Simulation summary

[DFT (PBEsol)] LiAgMgSiSe3Te in P1: mean electron mass = 0.20 electron masses
[revTPSS] Y2RuAl in P4/mmm: volume = 21 Å³ per atom